We ran r2SCAN+rVV10 on Zr2Nb2Pt [I4/mmm] and found that its magnetic moment is 0.00 μB per atom.

We ran r2SCAN meta-GGA on Ca15Bi32ZnO64 [C2/m] and found that its magnetic moment is 0.00 μB per atom.

When barium cadmium tantalate [P-3m1] is calculated with r2SCAN meta-GGA, the magnetic moment is 0.00 μB per atom.

When Sc4Bi3Se [Cmmm] is calculated with r2SCAN meta-GGA, the magnetic moment is 0.00 μB per atom.

We ran r2SCAN meta-GGA on FeCo4Al [P3m1] and found that its magnetic moment is 1.61 μB per atom.

When sodium iron double molybdate [C2/c] is calculated with r2SCAN+U, the magnetic moment is 0.00 μB per atom.

When ScGeTe4 [Cmc21] is calculated with rev-vdW-DF2, the magnetic moment is 0.00 μB per atom.

We ran r2SCAN meta-GGA on YTi2N2 [Immm] and found that its magnetic moment is 0.00 μB per atom.

When AgAsO3 [P-1] is calculated with r2SCAN meta-GGA, the magnetic moment is 0.00 μB per atom.

When KWBr6 [Cm] is calculated with r2SCAN meta-GGA (remark: the magnetic order is undecided), the magnetic moment is 0.00 μB per atom.

When ZrAgZn [P63/mmc] is calculated with r2SCAN meta-GGA, the magnetic moment is 0.00 μB per atom.

When Nb3B3C [Cmcm] is calculated with r2SCAN meta-GGA, the magnetic moment is 0.00 μB per atom.